| Formula | Symmetry | Theory | Remark | Magnetic moment [μB per atom] |
|---|---|---|---|---|
| Ge₃SbTe₂ | P3m1 | r²SCAN | - | 0.00 |
| LaNb₇S₁₆ | Pmma | r2SCAN+rVV10 | the magnetic order is undecided | 0.01 |
| Ge₂Te₅ | R3̄m | r2SCAN+rVV10 | - | 0.00 |
| Na₂O₄Te | Pbcn | revTPSS | - | 0.00 |
| N₃ReTa₄ | Amm2 | r²SCAN | - | 0.00 |
| Cu₂In₃ | I4/mmm | r2SCAN+rVV10 | - | 0.00 |
| PtIn2O4 | P21/c | r2SCAN+rVV10 | - | 0.00 |
| yttrium gallium garnet (Ga₅O₁₂Y₃) | - | r2SCANh | - | 0.00 |
| LTO La₂NiO₄ | - | r2SCAN+U | - | 0.00 |
| BiHgNb₂Re₂Ti₂ | Cmcm | r²SCAN | - | 0.00 |
| F₁₂Hg₃O₂Sb₂ | R3̄m | r2SCAN+rVV10 | - | 0.00 |
| Cu₁₃S₅Se₂ | P2₁ | r²SCAN | - | 0.00 |
| HO₃PSn | R3 | r²SCAN | - | 0.00 |
| BP₄RbSi₃ | P2₁/m | vdW-DF-cx | - | 0.00 |
| GaH₂O₄Tl | P2₁/c | HSE06+D3 | - | 0.00 |
| AgCdF3 | Pnma | r²SCAN | - | 0.00 |